First-principles data

When orthorhombic NiRhCu$_3$ intermetallic (Imm2, #44) is calculated with hybrid DFT (HSE06) (remark: doubtful: it includes the strain energy of another functional's geometry), the formation energy per atom is 0.09 eV atom⁻¹.
When monoclinic As1 Ga4 In3 P6 (Cm, #8) ((100) plane strained biaxially by -0.75%) is calculated with hybrid DFT (HSE06), the computed VBM–CBM gap is 1.84 eV.
When Cu4ReTe3Se (Cm) is calculated with AM05, the N(E) within ~0.2 eV of E$_F$ is 0.822 states/eV per atom.
We ran optB86b-vdW on FeCoMn (Pnma) (+2% uniaxial strain along [010]) and found that its N(E) within ~0.4 eV of E$_F$ is 1.323 states/eV per atom.
We ran PBEsol+DMFT on monoclinic MnPt$_2$Ni$_4$ intermetallic (C2/m, #12) and found that its max. long-lived d moment (PM state) is 3.653 Bohr magnetons and its maximum short-time (τ = 0) d-shell moment is 3.799 Bohr magnetons.
We ran r2SCAN+SOC on hexagonal Ba$_4$Pt$_2$AuZn intermetallic (P$\bar{6}$m2, #187) and found that its computed VBM–CBM gap is 0.00 eV.
When tetragonal Ta$_4$TiCrFe$_2$ intermetallic (P4/mmm, #123) (at the lattice parameters of Ta$_4$TiNbFe$_2$) is calculated with DFT (r2SCAN) (remark: doubtful), the magnetic moment is 0.09 μ_B/atom.
We ran DFT (r2SCAN) on hexagonal NiAuPd$_3$Al intermetallic (P$\bar{6}$m2, #187) and found that its formation energy per atom is -0.25 eV atom⁻¹.